hexagonal NpNi5 in P6/mmm, No. 191 by PBEsol → f-electron excitation energy to the unoccupied bands in the Hubbard-I approximation 4.3 eV